Simulation summary

When an ultrathin sheet of PtS₂Se₂Zr is calculated with HSE03, the electron affinity χ is 4.82 eV.
When an ultrathin sheet of germanium phosphide is calculated with GGA-PBEsol, the electron affinity χ is 4.04 eV.
When a sheet of GeSb2SeTe3 is calculated with PBE0@PBE (remark: doubtful), the electron affinity χ is 4.56 eV.
We ran r²SCAN on a sheet of SnCdSe2 (+3% uniaxial strain along a shortest lattice vector, other dimensions held) (remark: doubtful) and found that its electron affinity χ is 4.21 eV.
We ran PBE0@PBE on an ultrathin sheet of GaInS₂ (+1% uniaxial strain along the shortest lattice vector, other dimensions fixed) and found that its electron affinity χ is 3.89 eV.
When an ultrathin sheet of tin selenide (+2% in-plane biaxial strain) is calculated with revPBE, the electron affinity χ is 3.36 eV.
When an ultrathin sheet of SSeW (+1.6% in-plane biaxial strain) is calculated with GGA-PBE (remark: doubtful), the electron affinity χ is 4.36 eV.
When a sheet of YSnSbS4 is calculated with GGA-PBEsol (remark: doubtful), the electron affinity χ is 4.67 eV.
We ran HSE on an ultrathin sheet of AsSbSe₂Te (remark: doubtful) and found that its electron affinity χ is 3.95 eV.
When an ultrathin sheet of S₆Sn₂Ti is calculated with HSE, the electron affinity χ is 5.61 eV.
We ran rSCAN on an ultrathin sheet of GeO₄Sn (+1.6% uniaxial strain along the shortest lattice vector, other dimensions fixed) and found that its electron affinity χ is 5.48 eV.
We ran PBE+D3 on an ultrathin sheet of In₂SSe (remark: doubtful) and found that its electron affinity χ is 4.63 eV.